Crystal & Space group & Method & Remark & Result \\
\hline
CeBa2O4 & Pbam & DFT-r2SCAN & - & compression modulus 94 GPa \\
Hf6C5O & C2/m & DFT-r2SCAN & 100% if the elements aren't told apart & relative area of the most exposed facet family in the Wulff construction 67 % \\